At the DD-PBE0 on HSE06 geometries level, C on N's site next to Ge on Al's site in wurtzite AlN (P63mc) (charge -1, spin 1/2, about Cs symmetry, nucleus: Al with 4 N at 1.87 to 1.91 Å, 2.95 Å from the atom with the most spin, mean of 2 alike) (remark: this charge is never the stable one; the isotropic part lacks core polarization) shows a ²⁷Al isotropic hyperfine coupling constant of -9.91 MHz and a ²⁷Al dipolar hyperfine coupling b (A∥ = a_iso + 2b) of 1.60 MHz.
At the PBEsol on HSE06 geometries level, Al-site Si paired with O-site N in α-Al₂O₃ (charge -1, spin 1/2, about C1 symmetry, nucleus: Al with 5 O at 1.87 to 2.01 Å and 1 N at 1.92 Å, 3.25 Å from the atom with the most spin) (remark: this charge is never the stable one; the isotropic part lacks core polarization) shows a ²⁷Al isotropic hyperfine coupling constant of 27.4 MHz and a ²⁷Al dipolar hyperfine coupling b (A∥ = a_iso + 2b) of 0.89 MHz.